Simulation summary

According to r2SCAN, tetragonal Cr4RbF13 [I-4, tetragonal] has a magnetic moment per atom of 0.67 Bohr magnetons per atom. At the PBE level, rhombohedral AlNiIrCu [R3m, rhombohedral] shows a ρ of 11.11 g/cm3, a mean nearest-neighbor separation of 2.475 Å, a unit-cell edge length a of 4.156 Å, a cell parameter along the c axis of 20.47 Å and an average first-shell bond length around the Cu site of 2.696 Å. According to LDA, Zn2SSe [P3m1] has a V/N of 20.0 Å3/atom. According to PBE, InLiO [P4/mmm] has a bulk modulus K of 68 GPa. According to PBE, hexagonal TaBaTe3 [P63/mmc, hexagonal] has a formation energy per atom of -0.83 eV/atom. According to PBEsol, CsCl-type ruthenium monosilicide [Pm-3m, cubic] has a vL (polycrystal) of 7.099 km/s, a polycrystalline shear wave velocity of 3.703 km/s and a ΘD (elastic) of 534.0 K. According to PBE, tetragonal Mo2LaLiO8 [I-4, tetragonal] (remark: doubtful) has a me* of 3.78 m0. At the LDA+U level, tetragonal TiHfPb2O6 [P4mm, tetragonal] (remark: doubtful) shows a me* of 0.82 m0.